First-principles data

r2SCAN+U gives FMoO2 [No. 87] (remark: the magnetic order is undecided) a net magnetic moment μ of 0.25 μB/atom.
r2SCAN predicts that HfN4SnZn2 [No. 7] has a net magnetic moment μ of 0.00 μB/atom.
r2SCAN gives Si2Sr [No. 194] a net magnetic moment μ of 0.00 μB/atom.
r2SCAN+U gives ZnNiO3 [R-3] a net magnetic moment μ of 0.00 μB/atom.
r2SCAN+rVV10 predicts that As2S3 [C2/c] has a net magnetic moment μ of 0.00 μB/atom.
r2SCAN gives CuAuWTe4 [P21/m] a net magnetic moment μ of 0.00 μB/atom.
HSEsol predicts that Al3As3SeZn [No. 31] has a net magnetic moment μ of 0.00 μB/atom.
r2SCAN+rVV10 gives As2NiRb2 [No. 63] a net magnetic moment μ of 0.00 μB/atom.